Calculated properties

Task: estimate the HSE06 + spin-orbit coupling result for electrons in RbZn4(BO3)3 (P2/c).
Answer: Seebeck coefficient at 900 K and a carrier concentration of 1e+18 cm⁻³ -542 uV/K, Seebeck coefficient at 900 K and a carrier concentration of 1e+19 cm⁻³ -345 uV/K and Seebeck coefficient at 900 K and a carrier concentration of 1e+20 cm⁻³ -161 uV/K

Q: What does HSE06 + spin-orbit coupling give for Rb<sub>2</sub>SiAs<sub>2</sub> (Ibam)?
A: The electrical conductivity per relaxation time σ/τ of the undoped material at 900 K is 0.00021 ×10¹⁸ per Ω m s.